Simulation summary

Formula & Space group & Case & Functional & Remark & Result \\
\hline
perovskite-structured SrTiO3 & - & (111) film at -2% biaxial strain, space group P-1 & r2SCAN+rVV10 & not checked against measurements & mean bond distance around Sr 2.706 Å; minimum bond length around Sr 2.583 Å; Sr effective coordination number 11.4; maximum deviation of strontium from its ideal crystallographic position 0.01 Å; mean bond distance around Ti 1.937 Å; minimum bond length around Ti 1.932 Å \\
amorphous Al2O3 with 7.2 OH per nm² & - & reaction Hf(MeCp)2Me(OMe) → Hf(MeCp)2(OMe)* + Me* (Hf(MeCp)2Me(OMe) = methoxo(methyl)bis(methylcyclopentadienyl)hafnium), 2.22 nm² cell & rev-vdW-DF2//r2SCAN+rVV10 & not checked against measurements; one patch of a glass that a learned potential made; other bonds change too; the slab has a lower form & energy of the adsorbed products relative to the separated reactants -0.45 eV \\
an extra Sr atom in hydrogenated amorphous silicon nitride (SiN:H) with 20% H & - & charge 0, mean over cells' lowest sites & HSE06 on r2SCAN geometries & not checked against measurements; the glass is a bond-switching model; the guest binds to a flaw of the glass in some cells & solution energy relative to an isolated Sr atom -3.68 eV \\
*CH3N(C)CH2CH2NCH2 → *CH3N(C)CH2CH2NCH + *H on the Al/Ni-terminated NiAl(110) facet & - & - & optB88-vdW//rev-vdW-DF2 & not checked against measurements & Δ_rE for separately adsorbed species 0.04 eV \\
amorphous HfO2 between TiN(001) electrodes & - & O atom (bonded to 3 Hf at 2.12 to 2.42 Å and 1 Ti at 2.14 Å; 2.5 Å from the defect's centre; 2.2 Å into the amorphous HfO2 from the electrode's outer plane) at an O vacancy (4.3 Å into the amorphous HfO2 from the electrode's outer plane) in a stack & PBEsol ΔSCF on r2SCAN geometries & atoms' shifts narrowly missed their lab check; one small model of the interface; the stack has a lower, rebuilt form & O 1s core-level shift (CLS) referenced to the same atom in the defect-free cell 0.04 eV; O 1s core-level shift in the initial-state approximation, with respect to the same atom in the absence of the defect 0.09 eV; contribution of final-state screening to the oxygen 1s XPS shift compared with the same atom without the defect -0.05 eV \\
perovskite-phase SrTiO3 with Ba occupying 4 of the Sr sites in 8 formula units & - & one quasi-random cell, (001) film at -3% biaxial strain, space group P42mc, pseudocubic axes a ≤ b & r2SCAN+rVV10 & not checked against measurements; for one orientation of the dopants; the cell is polar, so this may be a frozen ferroelectric's response; omits the quantum motion that keeps real SrTiO3 non-polar; includes local shifts around the defects & ionic polarization calculated from formal charges 34.1 μC/cm2 \\
NH2/NH-terminated β-Si3N4(0001) (6.0 NH2 nm⁻², 6.0 NH nm⁻²) & - & band of the rock of CH2 bonded to C and N (mixed with the rock of CH3 bonded to C; the higher in wavenumber of 2 such; one mode per cell) at the reacting site after the step N-H* + Hf(NEtMe)4 → N-Hf(NEtMe)3* + HNEtMe, 1.5 nm² cell & rev-vdW-DF2 & such values missed their lab check in r2SCAN+rVV10; the product may have lower forms & wave number (harmonic) 1130 cm⁻¹ \\
HfNi2Sb & P63/mmc & r2SCAN structure & r²SCAN & - & ballistic conductance per unit area across the (0001) plane 0.326 ×10¹⁵ S/m²; ballistic conductance per unit area across the (10-10) plane 0.567 ×10¹⁵ S/m²; ballistic conductance per unit area across the (11-20) plane 0.569 ×10¹⁵ S/m²; ballistic conductance per unit area across the (10-11) plane 0.535 ×10¹⁵ S/m² \\
Rh(211): Rh(CH3C(O)CHC(CH2)O)(C2H4)2* -> Rh(C2H4)2* + CH3C(O)CHC(CH2)O* & - & - & rev-vdW-DF2 & this method puts whole depositions too far uphill; a pose with a barely broken bond is lower & Δ_rE for separately adsorbed species -0.28 eV \\
substitutional C on the S site in freestanding 2H-WS2 monolayer & - & - & rev-vdW-DF2 & not checked against measurements & formation energy when neutral (from graphite and α-S) 3.65 eV \\
bare (110) face of GaAs & - & surface Ga atom (bonded to 3 As, and to C of the adsorbate; 0.1 Å below the adsorbate-free surface's top heavy atom) beside reacted GaMe3 (split into C2H6Ga (on As) and CH3 (on Ga)), coverage 0.74 per nm² & HSE06 ΔSCF on r2SCAN+rVV10 geometries & its lab check passed, but had no case like this; other products may be lower & E_B(Ga 2p3/2) − E_B(substrate Ga 2p3/2) -0.41 eV \\
SiI loss from the ring (cyclo[CH(SiI)CHCHCHCH]* → (Cp)* + SiI*) on the Si-terminated (011) face of IrSi with axes b < a < c & - & - & rev-vdW-DF2 & not checked against measurements; an adsorbate has partly split & Δ_rE for separately adsorbed species 0.46 eV \\
O_i in a-In-Ga-Zn-O (In:Ga:Zn = 1:1:4) & - & at a site where it rests at charge 0 as a peroxide ion, with O bonded to Zn at 2.00 Å, In at 2.23 Å, and O bonded to Zn at 1.97 Å, Zn at 1.98 Å & r²SCAN & a learned potential made the glass; not checked against measurements, and a related check on crystals missed; the RPA puts such levels lower in energy; one site in one model; includes a lasting rearrangement of the glass & transition level ε(0/2-) measured down from the CBM 0.81 eV \\
Y,Ce-codoped polar orthorhombic (Pca2_1) HfO2 with Y on 12.5% and Ce on 6.25% of the cation sites and compensating vacancies on 3.12% of the O sites & - & stress-free, one quasi-random Hf26Y4Ce2O62 cell & GGA-PBEsol & the polar phase is strongly distorted & ε_r^S (static, mean) 27.4; static dielectric tensor component ε_11 at fixed strain, with 1 along the long axis a 22.3; strain-clamped static dielectric constant ε_bb 28.3; polar-axis (c) static dielectric constant, strain-clamped 31.5 \\
*AlH3Cl → *AlH2Cl + *H on the Al/Sc-terminated Al3Sc(111) facet & - & - & optB88-vdW//rev-vdW-DF2 & this method puts whole depositions too far uphill & Δ_rE for separately adsorbed species -0.41 eV \\
rs-GaN doped with 8.33 cation% Zn and 8.33 anion% O & - & stress-free, one quasi-random Ga44Zn4N44O4 cell & r²SCAN & not checked against measurements & a-axis lattice parameter 4.229 Å \\